DFT results

When the gas-phase ion-pair formation e⁻ + InMe(NEtMe) → In(NEtMe)⁺ + CH3⁻ + e⁻ is calculated with ωB97M-V//ωB97X-D3(BJ) (remark: not checked against measurements), the thermochemical threshold at 0 K is 7.57 eV. When the gas-phase dissociative ionization e⁻ + GaMe2(dmp) → GaMe(dmp)⁺ + CH3 + 2 e⁻ (dmp: 3-dimethylaminopropyl) is calculated with r2SCAN-D4//ωB97X-D3(BJ) (remark: not checked against measurements), the thermochemical threshold at 0 K is 7.83 eV. We ran r2SCAN-D4//ωB97X-D3(BJ) on the W⁺ + S⁻ ion-pair channel in gas-phase electron–WS collisions (remark: not checked against measurements; a ground state's spin is unsure) and found that its thermochemical threshold at 0 K is 10.52 eV. When the Rh⁺ + F⁻ ion-pair channel in gas-phase electron–RhF collisions is calculated with r2SCAN-D4//ωB97X-D3(BJ) (remark: not checked against measurements; an electronic state is unsure; an atom's spin-orbit lowering may be too small), the thermochemical threshold at 0 K is 8.45 eV. When the electron-induced cleavage of a free Ni(CO)(N$_2$) molecule into neutral Ni(N$_2$), the CO⁺ fragment ion and 2 outgoing electrons is calculated with r2SCAN-D4//ωB97X-D3(BJ) (remark: not checked against measurements), the thermochemical threshold at 0 K is 16.44 eV. When the gas-phase ion-pair formation e⁻ + B2(OH)4 → B(OH)2⁺ + B(OH)2⁻ + e⁻ (parent molecule: tetrahydroxydiboron) is calculated with PBE0-D3(BJ)//ωB97X-D3(BJ) (remark: not checked against measurements), the thermochemical threshold at 0 K is 10.73 eV. We ran r2SCAN-D4//ωB97X-D3(BJ) on dissociative electron attachment to gas-phase FeH(CO) yielding H⁻ and Fe(CO) (remark: not checked against measurements; a ground state's spin is unsure) and found that its thermochemical threshold at 0 K is 2.43 eV. When the Ru⁺ + Br⁻ ion-pair channel in gas-phase electron–RuBr collisions is calculated with ωB97M-V//ωB97X-D3(BJ) (remark: not checked against measurements; an atom's spin-orbit lowering may be too small), the thermochemical threshold at 0 K is 7.04 eV. We ran ωB97M-V//ωB97X-D3(BJ) on dissociative ionization of gas-phase MoF$_4$Cl$_2$ by electron impact to give MoF$_3$Cl$_2$⁺ + F + 2e⁻ (remark: not checked against measurements) and found that its thermochemical threshold at 0 K is 12.75 eV. We ran PBE0-D3(BJ)//ωB97X-D3(BJ) on the gas-phase ion-pair formation e⁻ + AlH3(NHMe2) → AlH2(NHMe2)⁺ + H⁻ + e⁻ (remark: not checked against measurements) and found that its thermochemical threshold at 0 K is 8.35 eV. We ran PBE0-D3(BJ)//ωB97X-D3(BJ) on the dissociative attachment process e + WO$_2$H$_2$ → H + WO$_2$H⁻ in the gas phase (remark: not checked against measurements; a ground state's spin is unsure) and found that its thermochemical threshold at 0 K is 1.29 eV. When dissociative ionization of gas-phase AlFBr$_2$ by electron impact to give AlFBr⁺ + Br + 2e⁻ is calculated with ωB97M-V//ωB97X-D3(BJ) (remark: not checked against measurements), the thermochemical threshold at 0 K is 12.17 eV. We ran B2GP-PLYP-D3(BJ)//ωB97X-D3(BJ) on the gas-phase dissociative electron attachment e⁻ + SOF3 → SF3 + O⁻ (remark: not checked against measurements) and found that its thermochemical threshold at 0 K is 2.53 eV. We ran B2GP-PLYP-D3(BJ)//ωB97X-D3(BJ) on the gas-phase dissociative ionization e⁻ + MoO2I → MoO2⁺ + I + 2 e⁻ (remark: not checked against measurements; spin-contaminated) and found that its thermochemical threshold at 0 K is 11.99 eV. When the gas-phase dissociative electron attachment e⁻ + InH2(SiMe3) → InH(SiMe3) + H⁻ is calculated with ωB97M-V//ωB97X-D3(BJ) (remark: not checked against measurements), the thermochemical threshold at 0 K is 2.23 eV. We ran B2GP-PLYP-D3(BJ)//ωB97X-D3(BJ) on the gas-phase dissociative electron attachment e⁻ + W(NtBu)(NMe2) → W(NMe2) + NtBu⁻ (remark: not checked against measurements; a ground state's spin is unsure) and found that its thermochemical threshold at 0 K is 5.32 eV.